Cr3Ni7 intermetallic (C2/m); r2SCAN; average volume per atom 11.1 A^3/atom
Ni3Ga3Al4 intermetallic (Im-3m); r2SCAN; average volume per atom 14.6 A^3/atom
Ba2Ir3O8 (C2/m); r2SCAN+rVV10; average volume per atom 14.9 A^3/atom
niobium molybdenum boride NbMoB3 (Cmcm); r2SCAN; average volume per atom 9.7 A^3/atom